Calculated properties

r²SCAN gives Pt migration by the interstitial mechanism in Y2O3 in Ia-3 (bixbyite, charge +2) a migration barrier (in all three dimensions) of 1.35 eV. PBE0 gives the Si_Hf–Al_Hf pair in HfO2 (hafnium oxide) in Pca21 a transition level above valence band (0/-1) of 1.37 eV and a transition level above valence band (-1/-3) of 5.58 eV.